DFT results

Pb₂InO₃F in No. 129 by optB86b-vdW -> electron effective mass 0.53 m_e